monoclinic Sr3PdGa10O20 (space group C2/m), neutral vacant Sr site, 2a site (0, 0, 0), Sr-rich conditions
functional: r2SCAN
unrelaxed formation energy: 11.06 eV

wurtzite-stannite Cu2CdSiSe4, Cu antisite on the Cd site, growth conditions giving the lowest defect formation energy
functional: r2SCAN with HSE06 band edges
formation energy with Fermi level at valence band top (charge 0): 0.81 eV
formation energy with Fermi level at valence band top (charge -1): 0.88 eV